Calculated properties

tetragonal AgInSe₂(110) surface, 6.4 Å film; DFT-PBEsol; surface energy γ: 0.3 J m⁻²